DFT results

Crystal, Symmetry, System, Theory, Remark, Result
Zn2Co2N, P4/mmm, -, hybrid DFT (HSE06), -, calculated energy gap 0.00 eV
CrB-type yttrium monosilicide, Cmcm, -, TPSS, -, DOS near EF (about ±0.2 eV) 0.524 states/eV per atom; Fermi-surface average of vF 4.442 10⁵ m/s
PtAu3, C2/m, biaxially strained by -1.2% in the (001) plane, r2SCAN+SOC, -, DOS near EF (about ±0.2 eV) 0.408 states/eV per atom; Fermi-surface average of vF 7.291 10⁵ m/s
Ti3Nb3Ir2, Pmm2, -, LAK, doubtful: it includes the strain energy of another functional's geometry, formation energy -0.60 eV/atom
Ca2CuZn, R3m, -, optPBE-vdW, -, DOS near EF (about ±0.2 eV) 0.681 states/eV per atom; Fermi-surface average of vF 5.032 10⁵ m/s
In3Al2P2Sb3, R3m, -, DFT (r2SCAN), without LO-TO splitting, highest phonon wavenumber at q = 0 (without LO–TO splitting) 416 1/cm
TaIr, P4/mmm, -, optB88-vdW, -, DOS near EF (about ±0.2 eV) 0.754 states/eV per atom; Fermi-surface average of vF 6.298 10⁵ m/s; VRH shear modulus G 109.2 GPa; Young's modulus (Voigt–Reuss–Hill average) 289.7 GPa; stiffness matrix element C11 451.8 GPa; stiffness matrix element C12 165.9 GPa
CsRb2InBr3Cl, Pm, biaxially strained by +1.6% in the (001) plane, DFT (r2SCAN), -, V/N 41.4 Å³/atom
BaCa3Ge8, R32, uniaxial [0001] strain of -4.5%, HISS, -, energy relative to the unstrained structure 15.52 meV per atom; uniaxial tensile stress (negative in compression) -4.623 GPa
Ga3Al2P2Bi3, R3m, -, MS0, -, DOS near EF (about ±0.2 eV) 0.051 states/eV per atom
Sc2PdRh, P4/mmm, -, DFT-PBEsol, -, direction-averaged ρλ 10.69 10⁻¹⁶ Ω m²; ρ0λ within the basal plane 12.88 10⁻¹⁶ Ω m²; ρλ product along [001] 7.976 10⁻¹⁶ Ω m²; isotropic Poisson ratio (VRH) 0.352; longitudinal wave speed cL in a polycrystal 5.149 km s⁻¹; vt (polycrystal) 2.463 km s⁻¹
ZrAl2 (zirconium dialuminide), P6/mmm, -, LDA+SOC, -, DOS near EF (about ±0.2 eV) 0.403 states/eV per atom
CaZnOSe, P63mc, -, DFT (r2SCAN), -, effective mass of electrons 0.23 mₑ
TiNbRu2, P4/mmm, [100]–[001] shear strain: +2.4%, HSE12, -, softest optical mode frequency at q = 0 (negative if unstable) 139.1 1/cm
H2AlCl5, P1, -, PET-OMAD-S+D3(BJ) (machine-learned potential), -, V/N 21.6 Å³/atom
Rb2HfBr6, I4/m, -, PET-OMat-S (machine-learned potential), -, bulk modulus 7 GPa
LaWN3 (lanthanum tungsten nitride), Pm, -, rev-vdW-DF2, -, formation energy -1.28 eV/atom
Mg2HgZnTe4, P-4m2, -, PET-MAD-S 1.6 (machine-learned potential), -, bulk modulus 39 GPa
MnZnSi, I4/mmm, -, DFT (r2SCAN), doubtful, magnetic moment per atom 0.25 μ_B/atom
Cs3Au3P2, R-3m, -, DFT (r2SCAN), -, effective mass of electrons 0.48 mₑ
Hf3PtCu2, P4/mmm, -, DFT-PBEsol, -, bulk modulus 158 GPa
hexagonal-diamond germanium, -, [0001]–[11-20] shear strain: +1.5%, DFT-PBEsol, -, softest optical mode frequency at q = 0 (negative if unstable) 50.35 1/cm
ilmenite-type MnNiO3, R-3, -, HSE06+BSE, -, Eb (lowest direct exciton) 0.962 eV; lowest optically allowed excitonic transition energy 2.519 eV
V2Ru3In, P4/mmm, -, PET-MAD-S 1.6 (machine-learned potential), -, VRH shear modulus G 72.90 GPa; Young's modulus (Voigt–Reuss–Hill average) 192.8 GPa; stiffness matrix element C11 315.6 GPa; stiffness matrix element C12 135.6 GPa; stiffness matrix element C13 130.3 GPa; stiffness matrix element C33 225.3 GPa